Simulation summary

Formula & Symmetry & System & Method & Remark & Result \\
\hline
Al$_{2}$NiO$_{4}$ & I4$_{1}$/amd & Hf-for-Al substitution (HfAl), 1 in 8 & GGA-PBEsol & - & DOS within ~0.4 eV of E$_{F}$ 0.397 states/eV per atom; spin polarisation in the vicinity of the Fermi level -99.87 %; net magnetic moment of the simulation cell (spin only) 7 μ_B; maximum spin magnetic moment on a single atom 1.454 μ_B \\
fluorite-type Sn$_{2}$Pt & Fm$\bar{3}$m & Sb-for-Pt substitution (SbPt), 1 in 8 & DFT-LDA & doubtful & DOS within ~0.4 eV of E$_{F}$ 0.503 states/eV per atom \\
Hf3Ti2In3 & P63/mcm & - & MS1 & - & DOS within ~0.4 eV of E$_{F}$ 0.996 states/eV per atom \\
ThSi2-type YSi$_{2}$ & I4$_{1}$/amd & - & rMS-RPBEl & - & DOS within ~0.4 eV of E$_{F}$ 0.411 states/eV per atom \\
RuBe$_{2}$ & P6$_{3}$/mmc & - & HSE & - & DOS within ~0.4 eV of E$_{F}$ 0.462 states/eV per atom \\
V4CuNi3 & Fmm2 & - & N12 & - & DOS within ~0.4 eV of E$_{F}$ 1.189 states/eV per atom \\
YPdAu4 & R3m & Cd substituting for Au (6-fold site), 25% Cd & HSE03 & - & DOS within ~0.4 eV of E$_{F}$ 0.375 states/eV per atom \\
CoRhIrTa & P$\bar{1}$ & - & r²SCAN & - & DOS within ~0.4 eV of E$_{F}$ 0.592 states/eV per atom; VRH shear modulus G 175.6 GPa; isotropic Young's modulus in the Voigt–Reuss–Hill (VRH) scheme 440.6 GPa; Poisson's ratio ν$_{H}$ in the Hill approximation 0.254; polycrystalline longitudinal sound velocity 5.743 km/s; transverse elastic wave velocity in the polycrystal 3.296 km/s \\
Al$_{3}$CuNiPdY$_{3}$ & P3 & neutral Ni-on-Al antisite defect (NiAl), 27-atom cell & r2SCAN+rVV10 & - & DOS within ~0.4 eV of E$_{F}$ 0.677 states/eV per atom \\
CuAgHf$_{2}$ & P4mm & Zn-for-Ag substitution (ZnAg), 1 in 8 & GGA-PBEsol & - & DOS within ~0.4 eV of E$_{F}$ 0.506 states/eV per atom \\
MgFeBi2O6 & R3 & - & v2-sregTM & - & DOS within ~0.4 eV of E$_{F}$ 0.378 states/eV per atom; spin polarisation in the vicinity of the Fermi level 19.29 %; maximum spin magnetic moment on a single atom 3.244 μ_B \\
K2AgCuF6 & I4/mmm & neutral Cu interstitial, 30-atom cell & GGA-PBEsol & - & DOS within ~0.4 eV of E$_{F}$ 0.349 states/eV per atom \\
Al$_{4}$ReNb$_{11}$ & P1 & middle pair & r²SCAN & - & DOS within ~0.4 eV of E$_{F}$ 1.042 states/eV per atom; E$_{int}$ of the pair (< 0 for attraction) 0.001 eV \\
AlIrSc$_{2}$ & Fm$\bar{3}$m & Hf-for-Sc substitution (HfSc), 1 in 16 & GAM & - & DOS within ~0.4 eV of E$_{F}$ 0.500 states/eV per atom \\
Cu$_{11}$NiPt$_{4}$ & Fmmm & neutral vacancy on the Cu sublattice (VCu) (site 4 of 5), 32-atom cell & r2SCAN+SOC & - & DOS within ~0.4 eV of E$_{F}$ 0.649 states/eV per atom \\
Co$_{4}$MoTi$_{5}$ & P4/mmm & - & GGA-PBEsol & - & DOS within ~0.4 eV of E$_{F}$ 1.064 states/eV per atom \\
ordered Ta$_{0.5}$Nb$_{0.5}$Co$_{2}$ & P$\bar{6}$m2 & neutral vacancy on the Ta sublattice (VTa), 36-atom cell & GGA-PBEsol & - & DOS within ~0.4 eV of E$_{F}$ 1.371 states/eV per atom; spin polarisation in the vicinity of the Fermi level -8.18 %; net magnetic moment of the simulation cell (spin only) 9.652 μ_B; maximum spin magnetic moment on a single atom 0.666 μ_B \\
Sr2Ir2O7 & Fd-3m & neutral Sr vacancy, 44-atom cell & GGA-PBEsol & - & DOS within ~0.4 eV of E$_{F}$ 0.695 states/eV per atom; spin polarisation in the vicinity of the Fermi level -11.55 %; maximum spin magnetic moment on a single atom 0.535 μ_B \\
GaMn$_{4}$Hf & F$\bar{4}$3m & Ge-for-Ga substitution (GeGa), 1 in 4 & r²SCAN & doubtful: the cells may be in different spin or electronic states, so their differences needn't come from the stated change & DOS within ~0.4 eV of E$_{F}$ 0.761 states/eV per atom; spin polarisation in the vicinity of the Fermi level -20.48 %; net magnetic moment of the simulation cell (spin only) 16.28 μ_B; maximum spin magnetic moment on a single atom 2.945 μ_B \\
Ni$_{2}$VSi$_{3}$ & P$\bar{4}$m2 & - & GGA-PBEsol & - & DOS within ~0.4 eV of E$_{F}$ 0.671 states/eV per atom \\
HfTe4 & P4/mcc & - & r²SCAN & - & DOS within ~0.4 eV of E$_{F}$ 0.199 states/eV per atom; VRH shear modulus G 23.66 GPa; isotropic Young's modulus in the Voigt–Reuss–Hill (VRH) scheme 55.93 GPa; elastic stiffness coefficient c$_{11}$ 75.30 GPa; elastic stiffness coefficient c$_{12}$ 16.35 GPa; elastic stiffness coefficient c$_{13}$ 0.90 GPa \\
AgPd$_{5}$P & P4/mmm & In-for-Ag substitution (InAg), 1 in 4 & r2SCAN+SOC & - & DOS within ~0.4 eV of E$_{F}$ 0.440 states/eV per atom \\
SnTiHf$_{2}$Te$_{8}$ & P2/m & - & SOGGA & - & DOS within ~0.4 eV of E$_{F}$ 0.410 states/eV per atom \\
Ag$_{5}$Au$_{7}$ & C2/m & neutral vacancy on the Ag sublattice (VAg) (next to 4 Ag and 8 Au), 36-atom cell & r²SCAN & - & DOS within ~0.4 eV of E$_{F}$ 0.252 states/eV per atom \\